Calculated properties

- monoclinic PdTe2O5 (space group C2/c), neutral O vacancy defect (Vac_O) (site 1 of 3), supercell size: 32 atoms, reference: pure elements: DFT-PBEsol (remark: doubtful: it relaxed to a cell whose proportions differ from the given one's by over 8%) defect formation enthalpy ΔH_f 1.84 eV